Calculated properties

| Crystal | System | Functional | ⟨d(Te–host)⟩ for the bonds of Te in the top atomic layer [Å] | Average bond length between Te in the second atomic layer and its host neighbors [Å] | ⟨d(Te–host)⟩ for Te in atomic layer 3 [Å] | Fourth-layer mean Te–host bond length [Å] | Average bond length between a Te atom in the sixth atomic layer and its host neighbors [Å] |
|---|---|---|---|---|---|---|---|
| clean GaP(110) surface | neutral Te atom on P's site, surface cell area 1.25 nm² | r2SCAN+rVV10 | 2.65 | 2.66 | 2.66 | 2.64 | 2.63 |